Simulation summary

Task: estimate the PBEsol+D3(BJ) result for a sheet of Mg3Pb2SiCl18.
Answer: E_vac − E_VBM 7.67 eV

Task: estimate the MACE-MPA-0 (machine-learned potential) result for SiGe in Imm2.
Answer: Debye characteristic temperature from elastic data 401.5 K

Q: What does MACE-MPA-0 (machine-learned potential) give for MgO2Zn in Pm, No. 6?
A: The cell volume per atom is 12.3 A^3/atom.

Task: estimate the revPBE result for B2MnMoW in Cmmm, No. 65.
Answer: calculated band gap 0.00 eV

Q: What does LAK give for Br6GeK2 in Fm-3m, No. 225 (remark: doubtful)?
A: The hole effective mass m_h* harmonically averaged over directions is 1.099 m_e.

Q: What does LDA give for CaCeCuO4 in Aem2 (-0.5% biaxial strain in the (001) plane)?
A: The cell volume per atom is 11.9 A^3/atom.

Task: estimate the LDA result for MnNPV in Cc, No. 9.
Answer: cell volume per atom 10.5 A^3/atom

Q: What does PBE give for FHY in F-43m, No. 216?
A: The cell volume per atom is 13.3 A^3/atom.

Q: What does PBE give for a sheet of Sc2Te3 (+2% uniaxial strain along a shortest lattice vector, other dimensions held) (remark: without LO-TO splitting)?
A: The ω_max(Γ) is 238 cm-1.

Q: What does PBE give for CoNi3GeSi3 in Pm?
A: The density of states within about 0.2 eV of the Fermi energy is 0.299 states/eV per atom.

Q: What does PBEsol give for a sheet of CrSe4Ta?
A: The vacuum work function is 5.05 eV.

Task: estimate the PBEsol+D3(BJ) result for Ge3N8Si3 in C2, No. 5 (remark: doubtful).
Answer: hole effective mass m_h* harmonically averaged over directions 1.450 m_e